DFT results

| Crystal | Symmetry | System | Functional | Remark | Result |
|---|---|---|---|---|---|
| Sn₃Ge₂Si | Cm, No. 8 | (010) surface, H-terminated 6.4 Å slab | HSE | doubtful: this k-mesh is coarse for a metal | valence band maximum below the vacuum level 5.1 eV |
| Ti6Rh7Al16 | Fm-3m | - | DFT-LDA | - | enthalpy of formation -0.8 eV atom⁻¹ |
| V₂IrCoSi₂ | Pm, No. 6 | neutral vanadium-site vacancy (site 4 of 8), 48-atom cell, chemical potentials of the pure elements | DFT-LDA | doubtful: it includes the strain energy of another functional's geometry | defect formation enthalpy ΔH_f 3.3 eV |
| HfTa₆Mo₂ | C2/m, No. 12 | (001) surface, 9.4-Å-thick slab | r²SCAN | - | density of states within about 0.2 eV of the Fermi energy 0.858 states/eV per atom |
| MnPt₂Zn₈ | Immm, No. 71 | (010) surface, 3.5-Å-thick slab | optB88-vdW | not the ground state | vacuum work function 3.9 eV |
| ZrCrGe | P-62m | - | PET-OMat-S (machine-learned potential) | - | Voigt–Reuss–Hill shear modulus 72.61 GPa; Young's modulus (Voigt–Reuss–Hill average) 185.8 GPa; C11 247.7 GPa; C12 85.78 GPa; C13 117.5 GPa; C33 152.2 GPa |
| Ti₅Si₃ | I4/mcm, No. 140 | Sn substitutional on Si (10-fold site), on 1 of 12 sublattice sites | r2SCAN+rVV10 | - | density of states within about 0.4 eV of the Fermi energy 1.002 states/eV per atom |
| BaIn₂Te₄ | I422, No. 97 | (100) surface, 16.9-Å-thick slab | HSE | - | valence band maximum below the vacuum level 5.9 eV |
| CsCuBr₃ | I4/mmm, No. 139 | (100) surface, 7.3-Å-thick slab | GGA-PBEsol | - | calculated E_g (direct) 0.747 eV |
| CrRh4Ga3 | R-3m | neutral Rh-on-Ga antisite (8-fold site), 32-atom cell | vdW-DF2 | - | density of states within about 0.4 eV of the Fermi energy 0.669 states/eV per atom; spin polarization around the Fermi energy 38.38 %; total spin magnetic moment of the cell 12.45 μB; max. atomic spin moment m_s 2.653 μB |
| InAu₂Sb | P4/mmm, No. 123 | (110) surface, 5.6-Å-thick slab | HISS | doubtful: it includes the strain energy of another functional's geometry | surface energy per unit area 0.4 J m⁻² |
| ZrSnS₄ | P2₁/m, No. 11 | nanosheet, layer number N = 1 | rVV10 | - | energy of cleavage 0.4 J m⁻² |
| TaRh₂ | Cmcm, No. 63 | (001) surface, 9.7-Å-thick slab | HSE | - | vacuum work function 4.6 eV |
| PtPd₆Ag₂ | C2/m, No. 12 | - | PBEsol+DMFT | - | largest lasting magnetic moment of any d shell in the paramagnetic regime 0.088 μB; largest instantaneous d-shell moment m_inst 0.726 μB; mass enhancement factor 1.109 |
| Ca2CdO3 | Immm | (001) surface, 10.0 Å film | r²SCAN | - | valence band maximum below the vacuum level 3.5 eV |
| Hf₃Zr₃VBi₂ | P31m, No. 157 | - | HSE | doubtful: the average over energy may be far from the value at the Fermi level itself, and can even change the other way | density of states within about 0.4 eV of the Fermi energy 0.597 states/eV per atom |
| Ba₂ScFeO₆ | Fm-3m, No. 225 | neutral O interstitial, 40-atom host supercell | N12 | not the ground state | total spin magnetic moment of the cell 12 μB; max. atomic spin moment m_s 2.084 μB |
| ZrTi3Ge2 | I4mm | (100) surface, 7.4 Å film | HSEsol | doubtful: it includes the strain energy of another functional's geometry | surface energy per unit area 2.4 J m⁻² |
| SrMg₂SnSi | I4mm, No. 107 | - | GGA-PBEsol | without LO-TO splitting | maximum zone-center phonon frequency (no LO-TO splitting) 310 cm-1 |
| MgCd2Zn3Te6 | Pm | neutral Te vacancy (site 4 of 6), 24-atom cell | HSE | - | calculated largest eigenvalue gap in the neighborhood of the Fermi level 1.738 eV; calculated energy of the lowest unoccupied state relative to the highest occupied state 1.738 eV |
| Sr₂HgP₂ | Cmc2₁, No. 36 | neutral Sr-site vacancy (9-fold site), 30-atom cell, chemical potentials of the pure elements | r²SCAN | - | defect formation enthalpy ΔH_f 4.7 eV |
| Zr₂Al₃ | P4/m, No. 83 | (110) surface, 14.0-Å-thick slab | PET-OMAD-S (machine-learned potential) | - | surface energy per unit area 2.2 J m⁻² |
| B2 ScZn | Pm-3m, No. 221 | (110) surface, 14.0-Å-thick slab | GGA-PBEsol | - | density of states within about 0.2 eV of the Fermi energy 1.113 states/eV per atom |
| Ag₈Sn | I4/mmm, No. 139 | - | DFT-LDA | doubtful: it includes the strain energy of another functional's geometry | enthalpy of formation 0.0 eV atom⁻¹ |
| ZrTaSn₂S₈ | P2/m, No. 10 | neutral Zr on the Sn site (site 1 of 2), 24-atom host supercell | rVV10 | - | density of states within about 0.4 eV of the Fermi energy 0.311 states/eV per atom |
| orthorhombic BaVS₃ | - | (010) surface, 5.7-Å-thick slab | HSE | doubtful | E_vac − E_CBM 3.7 eV |
| stannite-type Cu₂HgSiTe₄ | - | Mn substitutional on Si, on 1 of 4 sublattice sites | r2SCAN+rVV10 | doubtful: it includes the strain energy of another functional's geometry | ΔE_sub -0.4 eV |
| CaRuB | P4/nmm, No. 129 | - | HSE | - | calculated band gap E_g 0.0 eV |
| MoIrSi | Pnma, No. 62 | As substitutional on Si, on 1 of 8 sublattice sites | GGA-PBEsol | - | ΔE_sub 1.3 eV |
| Sc2HfIn3 | P4/mmm | neutral In vacancy (next to 4 In and 8 Sc), 24-atom cell, from the pure elements | r²SCAN | - | defect formation enthalpy ΔH_f 2.3 eV |
| Ta₄CoSi | I422, No. 97 | neutral Ta-site vacancy, 24-atom cell, chemical potentials of the pure elements | PET-OMat-S (machine-learned potential) | - | defect formation enthalpy ΔH_f 3.4 eV |
| MoCo₂Ni | I-4m2, No. 119 | - | EAM (force field) | - | lowest Γ-point phonon frequency excluding acoustic modes (imaginary reported as negative) 137.2 cm-1 |